Calculated properties

SnCa2GeTe4 in No. 166 / r2SCAN meta-GGA / net magnetic moment μ: 0.0 μB/atom
Ge5TeSe4 in No. 12 / HSEsol / net magnetic moment μ: 0.0 μB/atom
Na2LiSn3N3 in P31m / r2SCAN+rVV10 / net magnetic moment μ: 0.0 μB/atom
Cu3Ni5W in No. 59 / r2SCAN meta-GGA / net magnetic moment μ: 0.0 μB/atom
Al3IrTa2 in No. 63 / r2SCAN meta-GGA / net magnetic moment μ: 0.0 μB/atom
NaScZr2N4 in R-3m / DFT (PBEsol) / net magnetic moment μ: 0.0 μB/atom
Pt2FeV in No. 59 / r2SCAN meta-GGA / net magnetic moment μ: 0.4 μB/atom
ZnSeO3 in No. 61 / r2SCAN meta-GGA / net magnetic moment μ: 0.0 μB/atom
In2CdGeN4 in No. 31 / HSE06 hybrid DFT / net magnetic moment μ: 0.0 μB/atom
TcRe2I9 in No. 11 / r2SCAN+rVV10 / net magnetic moment μ: 0.0 μB/atom
ZnPt in No. 216 / r2SCAN+rVV10 / net magnetic moment μ: 0.0 μB/atom
Ge34Sb5 in No. 2 / r2SCAN+rVV10 / net magnetic moment μ: 0.0 μB/atom
monoclinic SrC2 / r2SCAN meta-GGA / net magnetic moment μ: 0.0 μB/atom
Ru6Gd2CsSi4As2 in No. 139 / r2SCAN meta-GGA (remark: the magnetic order is undecided) / net magnetic moment μ: 1.0 μB/atom
Cs3KAu4 in P4/mmm / r2SCAN+rVV10 / net magnetic moment μ: 0.0 μB/atom
K9Hg5TlTe5 in P42/m / r2SCAN+rVV10 / net magnetic moment μ: 0.0 μB/atom